First-principles data

When Ba<sub>4</sub>SbBr<sub>5</sub> (Immm, #71) is calculated with PBEsol, the heat of formation is -2.06 eV/atom.